r2SCAN+rVV10 run on RbNaAsS3 [C2/m] finished: heat of formation = -0.85 eV/atom
r²SCAN run on Fe2Na3S4 [Pnma, no. 62] finished: average partial charge on sodium by Bader partitioning = 0.87 e, average partial charge on iron by Bader partitioning = 1.07 e, average partial charge on sulfur by Bader partitioning = -1.19 e